DFT results

Calculations on a Zn atom (bonded to 5 O; 2.51 Å from the defect) at interstitial H (charge +1; as a hydroxyl; nearest metals Ga at 2.4 Å, Zn at 2.5 Å, Zn at 2.7 Å, Zn at 2.8 Å and Ga at 2.9 Å) in amorphous InGaZnO4 with LAK on r²SCAN geometries (remark: such values missed their lab check; a learned potential made the glass; includes a lasting rearrangement of the glass) yield a ⁶⁷Zn quadrupolar coupling constant C_Q of 28.1 MHz.